Relaxed structures from a DFT study of these cases:
- H2 adsorbed on amorphous Ta2O5 with 4.7 OH per nm², carrying the product of O-H* + MoOCl4 → O-MoOCl3* + HCl
- the reaction MoOCl3* + H2 → MoHOCl2* + HCl on amorphous Ta2O5 with 4.7 OH per nm², carrying the product of O-H* + MoOCl4 → O-MoOCl3* + HCl
- the reaction MoOCl3* + H2 → MoHCl3(OH)* on amorphous Ta2O5 with 4.7 OH per nm², carrying the product of O-H* + MoOCl4 → O-MoOCl3* + HCl

They can include metastable forms and reference structures, such as a clean host or a free molecule. Learned potentials proposed many of the starting structures, and made any amorphous part.

A slab (Cl3H11MoO67Ta24), relaxed in r2SCAN+rVV10 with the first 49 atoms held:
106
Lattice="11.1278 0 0 -0.443 11.4116 0 0 0 27.5" pbc="T T F"
H 3.724 9.519 6
H 2.882 7.387 6.176
O 2.842 9.295 6.318
O 2.924 6.495 6.567
H 0.595 9.244 6.573
H 1.854 0.684 7.546
O 0.745 9.534 7.479
H 6.773 5.905 7.679
O 9.882 7.999 7.74
O 7.698 6.181 7.752
O 4.599 10.291 7.785
O 2.536 0.328 8.125
O 4.84 5.154 8.054
Ta 2.679 9.712 8.248
Ta 3.183 6.081 8.387
O 7.596 0.341 8.471
O 9.711 10.951 8.577
H 5.228 4.593 8.747
O 1.61 5.16 8.701
O 10.525 2.332 8.774
O 10.202 5.142 8.752
Ta 9.133 6.652 8.841
O 3.209 7.957 8.753
Ta 5.841 0.005 9.033
O 1.934 2.64 8.963
Ta 10.502 9.309 9.037
O 4.866 1.625 9.154
Ta 9.224 1.087 9.33
Ta 0.371 3.85 9.551
O 7.918 2.576 9.663
O 1.227 9.525 9.707
Ta 3.028 1.444 9.814
O 8.508 8.423 9.819
O 3.427 10.754 9.916
O -0.254 7.551 10.129
O 3.652 5.793 10.381
O 8.093 5.995 10.474
O 5.946 4.169 10.618
O 5.814 10.594 10.649
Ta 7.89 4.029 10.814
O 9.86 3.814 10.904
O 9.649 0.663 11.041
O 5.704 8.032 10.97
O 10.435 9.963 11.014
O 1.763 1.004 11.234
O 3.557 2.826 11.165
O 1.224 3.877 11.188
Ta 7.494 7.897 11.373
O 2.809 8.551 11.393
Ta 0.799 8.469 11.545
Ta 4.339 4.618 11.557
Ta 4.371 9.513 11.591
Ta 0.207 0.012 12.234
O 1.326 6.79 12.432
O -0.046 2.03 12.538
O 7.722 9.389 12.474
O 3.826 11.155 12.532
O 8.007 3.527 12.587
Ta 1.963 2.697 12.702
O 1.009 10.015 12.692
O 10.294 8.065 12.774
O 5.381 5.536 12.875
Ta 10.043 3.588 12.979
O 2.931 4.582 12.963
O 10.015 5.431 12.98
O 7.715 6.818 12.995
O 4.779 8.876 13.347
O 3.582 2.255 13.63
O 9.688 11.105 13.695
O 1.609 0.879 13.776
O 0.798 3.892 13.843
Ta 1.73 5.838 13.961
Ta 3.463 0.346 14.083
Ta 9.659 6.979 14.126
Ta 8.186 10.139 14.2
O 6.663 11.225 14.243
Ta 6.507 5.927 14.344
O 3.02 6.953 14.638
O 9.394 3.111 14.722
O 2.866 9.976 14.827
O 8.641 8.439 14.945
O 0.179 6.577 14.959
O 8.342 5.629 15.126
Ta 4.122 8.58 15.134
O 6.271 4.245 15.214
O 5.618 7.148 15.336
O 4.727 0.748 15.49
Ta 7.969 3.623 15.847
O 2.205 4.693 15.841
H 1.591 3.967 16.008
Ta 6.423 0.155 16.102
O 5.3 9.701 16.063
O 7.303 1.922 16.19
O 7.971 10.68 16.189
Cl 0.35 9.765 16.506
H 2.349 5.156 16.695
O 2.937 8.345 16.889
H 8.317 10.133 16.902
O 8.549 4.142 17.549
H 8.986 4.967 17.796
Mo 1.436 8.214 17.823
O 6.301 0.093 17.992
Cl 10.408 7.211 18.031
Cl 2.169 6.068 18.558
H 5.665 10.785 18.595
O 1.684 9.071 19.223

A slab (Cl3H13MoO67Ta24), relaxed in r2SCAN+rVV10 with the first 49 atoms held:
108
Lattice="11.1278 0 0 -0.443 11.4116 0 0 0 27.5" pbc="T T F"
H 3.724 9.519 6
H 2.882 7.387 6.176
O 2.842 9.295 6.318
O 2.924 6.495 6.567
H 0.595 9.244 6.573
H 1.854 0.684 7.546
O 0.745 9.534 7.479
H 6.773 5.905 7.679
O 9.882 7.999 7.74
O 7.698 6.181 7.752
O 4.599 10.291 7.785
O 2.536 0.328 8.125
O 4.84 5.154 8.054
Ta 2.679 9.712 8.248
Ta 3.183 6.081 8.387
O 7.596 0.341 8.471
O 9.711 10.951 8.577
H 5.228 4.593 8.747
O 1.61 5.16 8.701
O 10.525 2.332 8.774
O 10.202 5.142 8.752
Ta 9.133 6.652 8.841
O 3.209 7.957 8.753
Ta 5.841 0.005 9.033
O 1.934 2.64 8.963
Ta 10.502 9.309 9.037
O 4.866 1.625 9.154
Ta 9.224 1.087 9.33
Ta 0.371 3.85 9.551
O 7.918 2.576 9.663
O 1.227 9.525 9.707
Ta 3.028 1.444 9.814
O 8.508 8.423 9.819
O 3.427 10.754 9.916
O -0.254 7.551 10.129
O 3.652 5.793 10.381
O 8.093 5.995 10.474
O 5.946 4.169 10.618
O 5.814 10.594 10.649
Ta 7.89 4.029 10.814
O 9.86 3.814 10.904
O 9.649 0.663 11.041
O 5.704 8.032 10.97
O 10.435 9.963 11.014
O 1.763 1.004 11.234
O 3.557 2.826 11.165
O 1.224 3.877 11.188
Ta 7.494 7.897 11.373
O 2.809 8.551 11.393
Ta 0.799 8.469 11.545
Ta 4.339 4.618 11.557
Ta 4.372 9.513 11.591
Ta 0.207 0.012 12.234
O 1.327 6.79 12.432
O -0.046 2.03 12.538
O 7.722 9.388 12.474
O 3.825 11.154 12.532
O 8.007 3.527 12.587
Ta 1.963 2.698 12.702
O 1.009 10.015 12.692
O 10.294 8.065 12.774
O 5.381 5.535 12.876
Ta 10.042 3.589 12.979
O 2.931 4.583 12.963
O 10.014 5.431 12.979
O 7.715 6.818 12.995
O 4.78 8.877 13.347
O 3.58 2.254 13.631
O 9.688 11.105 13.695
O 1.607 0.879 13.776
O 0.797 3.893 13.843
Ta 1.729 5.839 13.962
Ta 3.461 0.344 14.083
Ta 9.657 6.979 14.126
Ta 8.185 10.141 14.2
O 6.665 11.229 14.242
Ta 6.507 5.925 14.344
O 3.018 6.956 14.639
O 9.393 3.111 14.723
O 2.868 9.975 14.828
O 8.64 8.439 14.945
O 0.177 6.576 14.959
O 8.342 5.628 15.127
Ta 4.124 8.58 15.135
O 6.273 4.243 15.214
O 5.617 7.146 15.337
O 4.727 0.747 15.489
Ta 7.971 3.623 15.849
O 2.204 4.694 15.842
H 1.591 3.969 16.011
Ta 6.423 0.157 16.101
O 5.304 9.701 16.06
O 7.304 1.922 16.195
O 7.971 10.682 16.189
Cl 0.354 9.757 16.511
H 2.352 5.155 16.696
O 2.946 8.346 16.894
H 8.315 10.134 16.902
O 8.554 4.144 17.549
H 8.993 4.968 17.796
Mo 1.447 8.211 17.829
O 6.291 0.09 17.991
Cl 10.421 7.202 18.039
Cl 2.186 6.066 18.561
H 5.634 10.78 18.585
O 1.694 9.069 19.228
H 8.966 11.176 23.118
H 8.882 10.443 23.191

A slab (Cl3H13MoO67Ta24), relaxed in r2SCAN+rVV10 with the first 49 atoms held:
108
Lattice="11.1278 0 0 -0.443 11.4116 0 0 0 27.5" pbc="T T F"
H 3.724 9.519 6
H 2.882 7.387 6.176
O 2.842 9.295 6.318
O 2.924 6.495 6.567
H 0.595 9.244 6.573
H 1.854 0.684 7.546
O 0.745 9.534 7.479
H 6.773 5.905 7.679
O 9.882 7.999 7.74
O 7.698 6.181 7.752
O 4.599 10.291 7.785
O 2.536 0.328 8.125
O 4.84 5.154 8.054
Ta 2.679 9.712 8.248
Ta 3.183 6.081 8.387
O 7.596 0.341 8.471
O 9.711 10.951 8.577
H 5.228 4.593 8.747
O 1.61 5.16 8.701
O 10.525 2.332 8.774
O 10.202 5.142 8.752
Ta 9.133 6.652 8.841
O 3.209 7.957 8.753
Ta 5.841 0.005 9.033
O 1.934 2.64 8.963
Ta 10.502 9.309 9.037
O 4.866 1.625 9.154
Ta 9.224 1.087 9.33
Ta 0.371 3.85 9.551
O 7.918 2.576 9.663
O 1.227 9.525 9.707
Ta 3.028 1.444 9.814
O 8.508 8.423 9.819
O 3.427 10.754 9.916
O -0.254 7.551 10.129
O 3.652 5.793 10.381
O 8.093 5.995 10.474
O 5.946 4.169 10.618
O 5.814 10.594 10.649
Ta 7.89 4.029 10.814
O 9.86 3.814 10.904
O 9.649 0.663 11.041
O 5.704 8.032 10.97
O 10.435 9.963 11.014
O 1.763 1.004 11.234
O 3.557 2.826 11.165
O 1.224 3.877 11.188
Ta 7.494 7.897 11.373
O 2.809 8.551 11.393
Ta 0.799 8.469 11.545
Ta 4.339 4.619 11.557
Ta 4.371 9.513 11.591
Ta 0.207 0.011 12.234
O 1.327 6.789 12.432
O -0.045 2.03 12.538
O 7.721 9.389 12.475
O 3.826 11.154 12.532
O 8.007 3.527 12.587
Ta 1.964 2.697 12.702
O 1.009 10.014 12.693
O 10.294 8.064 12.773
O 5.381 5.538 12.874
Ta 10.043 3.588 12.978
O 2.931 4.582 12.963
O 10.017 5.43 12.98
O 7.716 6.818 12.994
O 4.779 8.876 13.347
O 3.582 2.254 13.63
O 9.687 11.105 13.696
O 1.609 0.878 13.776
O 0.798 3.892 13.843
Ta 1.729 5.837 13.961
Ta 3.462 0.345 14.083
Ta 9.658 6.978 14.126
Ta 8.186 10.14 14.2
O 6.665 11.228 14.245
Ta 6.508 5.926 14.343
O 3.019 6.954 14.637
O 9.394 3.109 14.721
O 2.866 9.975 14.827
O 8.643 8.439 14.945
O 0.179 6.577 14.96
O 8.342 5.63 15.126
Ta 4.121 8.579 15.133
O 6.272 4.244 15.211
O 5.618 7.148 15.336
O 4.726 0.746 15.492
Ta 7.969 3.62 15.846
O 2.205 4.693 15.841
H 1.594 3.965 16.006
Ta 6.422 0.152 16.103
O 5.3 9.7 16.062
O 7.303 1.92 16.19
O 7.969 10.676 16.191
Cl 0.35 9.763 16.509
H 2.347 5.155 16.697
O 2.937 8.344 16.889
H 8.312 10.124 16.901
O 8.553 4.142 17.546
H 8.982 4.972 17.793
Mo 1.439 8.213 17.827
O 6.299 0.092 17.993
Cl 10.413 7.211 18.044
Cl 2.173 6.066 18.558
H 5.691 10.788 18.608
O 1.69 9.072 19.225
H 6.567 7.718 22.533
H 7.25 8.002 22.593

A slab (Cl3H11MoO67Ta24), relaxed in r2SCAN+rVV10 with the first 49 atoms held:
106
Lattice="11.1278 0 0 -0.443 11.4116 0 0 0 27.5" pbc="T T F"
H 3.724 9.519 6
H 2.882 7.387 6.176
O 2.842 9.295 6.318
O 2.924 6.495 6.567
H 0.595 9.244 6.573
H 1.854 0.684 7.546
O 0.745 9.534 7.479
H 6.773 5.905 7.679
O 9.882 7.999 7.74
O 7.698 6.181 7.752
O 4.599 10.292 7.785
O 2.536 0.328 8.125
O 4.84 5.154 8.054
Ta 2.679 9.712 8.248
Ta 3.183 6.081 8.387
O 7.596 0.341 8.471
O 9.711 10.951 8.577
H 5.228 4.592 8.747
O 1.61 5.16 8.701
O 10.525 2.332 8.774
O 10.202 5.142 8.752
Ta 9.133 6.652 8.841
O 3.209 7.957 8.753
Ta 5.841 0.005 9.033
O 1.934 2.64 8.963
Ta 10.502 9.309 9.037
O 4.866 1.625 9.154
Ta 9.224 1.087 9.33
Ta 0.372 3.85 9.551
O 7.918 2.576 9.663
O 1.227 9.526 9.707
Ta 3.028 1.444 9.814
O 8.508 8.423 9.819
O 3.427 10.754 9.916
O -0.254 7.551 10.128
O 3.652 5.792 10.381
O 8.093 5.994 10.474
O 5.946 4.169 10.618
O 5.814 10.594 10.649
Ta 7.89 4.029 10.814
O 9.86 3.814 10.904
O 9.649 0.663 11.041
O 5.704 8.032 10.97
O 10.435 9.963 11.014
O 1.763 1.004 11.234
O 3.557 2.826 11.165
O 1.224 3.877 11.188
Ta 7.494 7.897 11.373
O 2.809 8.551 11.393
Ta 0.797 8.466 11.55
Ta 4.333 4.621 11.556
Ta 4.371 9.506 11.582
Ta 0.199 0.019 12.233
O -0.051 2.039 12.53
O 1.347 6.799 12.464
O 7.723 9.38 12.475
O 8.008 3.537 12.594
O 3.784 11.105 12.56
Ta 1.956 2.696 12.707
O 1.021 10.023 12.689
O 5.37 5.596 12.828
O 10.305 8.067 12.769
Ta 10.039 3.593 12.998
O 2.943 4.573 12.987
O 10.022 5.433 12.964
O 7.741 6.813 12.977
O 4.793 8.863 13.346
O 3.547 2.189 13.639
O 9.677 11.108 13.691
O 1.555 0.864 13.792
O 0.802 3.896 13.851
Ta 1.725 5.841 13.999
Ta 3.388 0.273 14.099
Ta 9.655 6.978 14.115
Ta 8.173 10.148 14.198
O 6.657 11.229 14.197
Ta 6.524 5.923 14.29
O 3.008 6.967 14.695
O 9.423 3.144 14.756
O 8.67 8.45 14.949
O 2.829 9.913 14.947
O 0.155 6.567 14.959
O 6.275 4.198 15.071
O 8.329 5.636 15.112
Ta 4.161 8.564 15.122
O 5.678 7.152 15.297
O 4.666 0.719 15.472
Ta 7.93 3.641 15.816
O 2.178 4.741 15.884
H 1.831 3.854 16.019
O 5.328 9.71 16.032
Ta 6.393 0.182 16.061
O 7.286 1.915 16.071
O 7.941 10.682 16.18
H 2.974 4.869 16.447
H 8.185 10.087 16.896
O 3.67 7.85 17.125
O 8.339 4.143 17.564
Cl 4.66 4.974 17.619
O 6.291 0.181 17.937
H 7.946 4.854 18.094
Mo 4.457 7.174 18.536
H 5.643 10.876 18.555
Cl 6.788 6.856 18.849
O 3.297 6.669 19.619
Cl 4.842 9.181 19.658

A slab (Cl2H12MoO67Ta24), relaxed in r2SCAN+rVV10 with the first 49 atoms held:
106
Lattice="11.1278 0 0 -0.443 11.4116 0 0 0 27.5" pbc="T T F"
H 3.724 9.519 6
H 2.882 7.387 6.176
O 2.842 9.295 6.318
O 2.924 6.495 6.567
H 0.595 9.244 6.573
H 1.854 0.684 7.546
O 0.745 9.534 7.479
H 6.773 5.905 7.679
O 9.882 7.999 7.74
O 7.698 6.181 7.752
O 4.599 10.292 7.785
O 2.536 0.328 8.125
O 4.84 5.154 8.054
Ta 2.679 9.712 8.248
Ta 3.183 6.081 8.387
O 7.596 0.341 8.471
O 9.711 10.951 8.577
H 5.228 4.592 8.747
O 1.61 5.16 8.701
O 10.525 2.332 8.774
O 10.202 5.142 8.752
Ta 9.133 6.652 8.841
O 3.209 7.957 8.753
Ta 5.841 0.005 9.033
O 1.934 2.64 8.963
Ta 10.502 9.309 9.037
O 4.866 1.625 9.154
Ta 9.224 1.087 9.33
Ta 0.372 3.85 9.551
O 7.918 2.576 9.663
O 1.227 9.526 9.707
Ta 3.028 1.444 9.814
O 8.508 8.423 9.819
O 3.427 10.754 9.916
O -0.254 7.551 10.128
O 3.652 5.792 10.381
O 8.093 5.994 10.474
O 5.946 4.169 10.618
O 5.814 10.594 10.649
Ta 7.89 4.029 10.814
O 9.86 3.814 10.904
O 9.649 0.663 11.041
O 5.704 8.032 10.97
O 10.435 9.963 11.014
O 1.763 1.004 11.234
O 3.557 2.826 11.165
O 1.224 3.877 11.188
Ta 7.494 7.897 11.373
O 2.809 8.551 11.393
Ta 0.803 8.468 11.542
Ta 4.334 4.618 11.556
Ta 4.374 9.508 11.593
Ta 0.209 0.015 12.229
O 1.322 6.783 12.429
O -0.046 2.036 12.536
O 7.718 9.383 12.479
O 3.793 11.141 12.545
O 8.007 3.537 12.591
Ta 1.957 2.701 12.709
O 1.017 10.016 12.692
O 10.296 8.072 12.762
O 5.381 5.551 12.856
Ta 10.043 3.593 12.986
O 2.934 4.584 12.971
O 10.017 5.433 12.972
O 7.733 6.815 12.989
O 4.788 8.888 13.341
O 3.553 2.232 13.658
O 9.692 11.106 13.693
O 1.583 0.869 13.781
O 0.803 3.897 13.855
Ta 1.723 5.855 13.974
Ta 3.427 0.309 14.095
Ta 9.655 6.989 14.111
Ta 8.182 10.158 14.194
O 6.695 11.282 14.214
Ta 6.52 5.921 14.316
O 3.013 6.995 14.609
O 9.402 3.124 14.731
O 2.847 9.964 14.941
O 0.16 6.579 14.955
O 8.677 8.46 14.958
O 8.341 5.64 15.138
Ta 4.146 8.584 15.149
O 6.276 4.227 15.172
O 5.661 7.162 15.294
O 4.716 0.752 15.471
Ta 7.964 3.638 15.841
O 2.255 4.771 15.862
H 1.984 3.857 15.992
O 5.364 9.728 16.003
Ta 6.42 0.186 16.08
O 7.318 1.934 16.176
O 7.972 10.701 16.183
H 3.03 4.96 16.432
H 8.231 10.107 16.893
O 3.48 7.992 17.017
O 8.503 4.125 17.571
H 8.657 5.004 17.926
Cl 4.577 5.272 17.858
O 6.277 0.124 17.961
H 5.524 10.838 18.55
Mo 3.787 7.341 18.658
H 5.268 7.027 19.43
O 2.456 6.802 19.512
Cl 4.272 9.303 19.759

A slab (Cl3H13MoO67Ta24), relaxed in r2SCAN+rVV10 with the first 49 atoms held:
108
Lattice="11.1278 0 0 -0.443 11.4116 0 0 0 27.5" pbc="T T F"
H 3.724 9.519 6
H 2.882 7.387 6.176
O 2.842 9.295 6.318
O 2.924 6.495 6.567
H 0.595 9.244 6.573
H 1.854 0.684 7.546
O 0.745 9.534 7.479
H 6.773 5.905 7.679
O 9.882 7.999 7.74
O 7.698 6.181 7.752
O 4.599 10.291 7.785
O 2.536 0.328 8.125
O 4.84 5.154 8.054
Ta 2.679 9.712 8.248
Ta 3.183 6.081 8.387
O 7.596 0.341 8.471
O 9.711 10.951 8.577
H 5.228 4.593 8.747
O 1.61 5.16 8.701
O 10.525 2.332 8.774
O 10.202 5.142 8.752
Ta 9.133 6.652 8.841
O 3.209 7.957 8.753
Ta 5.841 0.005 9.033
O 1.934 2.64 8.963
Ta 10.502 9.309 9.037
O 4.866 1.625 9.154
Ta 9.224 1.087 9.33
Ta 0.371 3.85 9.551
O 7.918 2.576 9.663
O 1.227 9.525 9.707
Ta 3.028 1.444 9.814
O 8.508 8.423 9.819
O 3.427 10.754 9.916
O -0.254 7.551 10.129
O 3.652 5.793 10.381
O 8.093 5.995 10.474
O 5.946 4.169 10.618
O 5.814 10.594 10.649
Ta 7.89 4.029 10.814
O 9.86 3.814 10.904
O 9.649 0.663 11.041
O 5.704 8.032 10.97
O 10.435 9.963 11.014
O 1.763 1.004 11.234
O 3.557 2.826 11.165
O 1.224 3.877 11.188
Ta 7.494 7.897 11.373
O 2.809 8.551 11.393
Ta 0.798 8.469 11.545
Ta 4.339 4.618 11.557
Ta 4.371 9.513 11.591
Ta 0.208 0.012 12.234
O 1.327 6.79 12.433
O -0.046 2.03 12.538
O 7.722 9.388 12.474
O 3.825 11.154 12.532
O 8.007 3.527 12.586
Ta 1.963 2.698 12.703
O 1.01 10.015 12.692
O 10.294 8.065 12.774
O 5.381 5.534 12.876
Ta 10.042 3.589 12.979
O 2.931 4.583 12.963
O 10.014 5.431 12.979
O 7.715 6.818 12.995
O 4.78 8.876 13.347
O 3.581 2.254 13.631
O 9.689 11.105 13.695
O 1.608 0.879 13.776
O 0.797 3.893 13.843
Ta 1.729 5.839 13.962
Ta 3.462 0.345 14.083
Ta 9.657 6.979 14.125
Ta 8.186 10.141 14.199
O 6.666 11.23 14.242
Ta 6.507 5.925 14.344
O 3.018 6.956 14.641
O 9.393 3.111 14.722
O 2.867 9.976 14.83
O 8.642 8.44 14.945
O 0.177 6.575 14.958
O 8.342 5.629 15.127
Ta 4.125 8.581 15.135
O 6.273 4.244 15.215
O 5.617 7.146 15.336
O 4.729 0.748 15.488
Ta 7.971 3.623 15.85
O 2.204 4.693 15.842
H 1.589 3.97 16.013
Ta 6.424 0.158 16.101
O 5.306 9.702 16.058
O 7.304 1.923 16.196
O 7.972 10.683 16.189
Cl 0.355 9.747 16.527
H 2.361 5.152 16.696
O 2.954 8.346 16.897
H 8.317 10.136 16.902
O 8.555 4.144 17.549
H 8.999 4.967 17.797
Mo 1.458 8.202 17.837
O 6.294 0.088 17.992
Cl 10.441 7.18 18.049
Cl 2.214 6.06 18.563
H 5.634 10.775 18.58
O 1.706 9.057 19.238
H 9.037 11.213 23.048
H 8.91 10.499 23.2

A slab (Cl3H13MoO67Ta24), relaxed in r2SCAN+rVV10 with the first 49 atoms held:
108
Lattice="11.1278 0 0 -0.443 11.4116 0 0 0 27.5" pbc="T T F"
H 3.724 9.519 6
H 2.882 7.387 6.176
O 2.842 9.295 6.318
O 2.924 6.495 6.567
H 0.595 9.244 6.573
H 1.854 0.684 7.546
O 0.745 9.534 7.479
H 6.773 5.905 7.679
O 9.882 7.999 7.74
O 7.698 6.181 7.752
O 4.599 10.291 7.785
O 2.536 0.328 8.125
O 4.84 5.154 8.054
Ta 2.679 9.712 8.248
Ta 3.183 6.081 8.387
O 7.596 0.341 8.471
O 9.711 10.951 8.577
H 5.228 4.593 8.747
O 1.61 5.16 8.701
O 10.525 2.332 8.774
O 10.202 5.142 8.752
Ta 9.133 6.652 8.841
O 3.209 7.957 8.753
Ta 5.841 0.005 9.033
O 1.934 2.64 8.963
Ta 10.502 9.309 9.037
O 4.866 1.625 9.154
Ta 9.224 1.087 9.33
Ta 0.371 3.85 9.551
O 7.918 2.576 9.663
O 1.227 9.525 9.707
Ta 3.028 1.444 9.814
O 8.508 8.423 9.819
O 3.427 10.754 9.916
O -0.254 7.551 10.129
O 3.652 5.793 10.381
O 8.093 5.995 10.474
O 5.946 4.169 10.618
O 5.814 10.594 10.649
Ta 7.89 4.029 10.814
O 9.86 3.814 10.904
O 9.649 0.663 11.041
O 5.704 8.032 10.97
O 10.435 9.963 11.014
O 1.763 1.004 11.234
O 3.557 2.826 11.165
O 1.224 3.877 11.188
Ta 7.494 7.897 11.373
O 2.809 8.551 11.393
Ta 0.798 8.469 11.545
Ta 4.339 4.618 11.558
Ta 4.371 9.513 11.59
Ta 0.206 0.011 12.235
O 1.327 6.789 12.431
O -0.045 2.03 12.537
O 7.722 9.389 12.474
O 3.827 11.155 12.532
O 8.007 3.528 12.587
Ta 1.964 2.697 12.702
O 1.009 10.015 12.692
O 10.295 8.064 12.775
O 5.381 5.534 12.876
Ta 10.044 3.588 12.977
O 2.931 4.582 12.962
O 10.019 5.431 12.981
O 7.716 6.818 12.995
O 4.781 8.878 13.347
O 3.582 2.255 13.63
O 9.685 11.106 13.695
O 1.609 0.879 13.777
O 0.798 3.891 13.843
Ta 1.729 5.837 13.96
Ta 3.463 0.346 14.083
Ta 9.658 6.978 14.127
Ta 8.184 10.139 14.2
O 6.66 11.219 14.245
Ta 6.508 5.925 14.345
O 3.02 6.953 14.636
O 9.393 3.105 14.718
O 2.866 9.975 14.823
O 8.639 8.437 14.944
O 0.18 6.577 14.961
O 8.344 5.627 15.124
Ta 4.12 8.579 15.131
O 6.274 4.245 15.216
O 5.618 7.149 15.336
O 4.726 0.746 15.492
Ta 7.973 3.618 15.845
O 2.211 4.694 15.841
H 1.606 3.962 16.006
Ta 6.421 0.152 16.107
O 5.293 9.697 16.07
O 7.302 1.919 16.19
O 7.966 10.676 16.191
Cl 0.344 9.78 16.48
H 2.342 5.161 16.695
O 2.919 8.344 16.882
H 8.313 10.13 16.905
O 8.57 4.135 17.542
H 9.026 4.953 17.78
Mo 1.412 8.226 17.807
O 6.295 0.091 17.995
Cl 10.372 7.242 18.012
Cl 2.122 6.077 18.554
H 5.619 10.792 18.596
H 4.871 8.797 18.83
O 1.657 9.086 19.206
H 4.849 8.925 19.564

A slab (Cl3H11MoO67Ta24), relaxed in r2SCAN+rVV10 with the first 49 atoms held:
106
Lattice="11.1278 0 0 -0.443 11.4116 0 0 0 27.5" pbc="T T F"
H 3.724 9.519 6
H 2.882 7.387 6.176
O 2.842 9.295 6.318
O 2.924 6.495 6.567
H 0.595 9.244 6.573
H 1.854 0.684 7.546
O 0.745 9.534 7.479
H 6.773 5.905 7.679
O 9.882 7.999 7.74
O 7.698 6.181 7.752
O 4.599 10.291 7.785
O 2.536 0.328 8.125
O 4.84 5.154 8.054
Ta 2.679 9.712 8.248
Ta 3.183 6.081 8.387
O 7.596 0.341 8.471
O 9.711 10.951 8.577
H 5.228 4.593 8.747
O 1.61 5.16 8.701
O 10.525 2.332 8.774
O 10.202 5.142 8.752
Ta 9.133 6.652 8.841
O 3.209 7.957 8.753
Ta 5.841 0.005 9.033
O 1.934 2.64 8.963
Ta 10.502 9.309 9.037
O 4.866 1.625 9.154
Ta 9.224 1.087 9.33
Ta 0.371 3.85 9.551
O 7.918 2.576 9.663
O 1.227 9.525 9.707
Ta 3.028 1.444 9.814
O 8.508 8.423 9.819
O 3.427 10.754 9.916
O -0.254 7.551 10.129
O 3.652 5.793 10.381
O 8.093 5.995 10.474
O 5.946 4.169 10.618
O 5.814 10.594 10.649
Ta 7.89 4.029 10.814
O 9.86 3.814 10.904
O 9.649 0.663 11.041
O 5.704 8.032 10.97
O 10.435 9.963 11.014
O 1.763 1.004 11.234
O 3.557 2.826 11.165
O 1.224 3.877 11.188
Ta 7.494 7.897 11.373
O 2.809 8.551 11.393
Ta 4.33 4.613 11.556
Ta 0.799 8.467 11.55
Ta 4.37 9.506 11.575
Ta 0.211 0.017 12.226
O -0.047 2.036 12.538
O 1.353 6.813 12.482
O 7.705 9.386 12.482
O 8.007 3.537 12.593
O 3.804 11.109 12.566
Ta 1.957 2.703 12.714
O 1.025 10.022 12.686
O 10.3 8.066 12.761
O 5.382 5.533 12.86
Ta 10.039 3.597 12.988
O 2.935 4.589 12.986
O 10.012 5.434 12.963
O 7.724 6.817 12.99
O 4.779 8.826 13.314
O 3.568 2.213 13.627
O 9.709 11.091 13.694
O 1.585 0.872 13.79
O 0.797 3.901 13.849
Ta 1.732 5.853 14.016
Ta 3.426 0.306 14.104
Ta 9.646 6.989 14.114
Ta 8.185 10.17 14.191
O 6.748 11.366 14.191
Ta 6.519 5.898 14.32
O 9.416 3.134 14.75
O 2.972 6.995 14.765
O 8.675 8.463 14.948
O 0.144 6.558 14.961
O 2.856 9.949 14.954
O 8.346 5.64 15.125
Ta 4.178 8.589 15.11
O 6.298 4.222 15.204
O 5.633 7.104 15.316
O 4.713 0.757 15.473
O 5.45 9.74 15.83
Ta 7.998 3.668 15.872
O 2.187 4.68 15.859
Ta 6.445 0.224 16.042
H 1.592 3.943 16.037
O 7.319 1.957 16.184
O 7.985 10.697 16.176
H 2.417 5.101 16.718
H 8.158 10.034 16.852
O 3.847 8.154 17.183
O 8.616 4.127 17.575
O 6.29 0.014 17.912
H 8.173 4.653 18.252
Cl 6.66 8.189 18.335
Mo 4.521 7.256 18.534
H 5.916 10.639 18.461
Cl 5.693 5.212 18.629
Cl 2.618 5.826 18.623
O 4.13 8.023 19.957
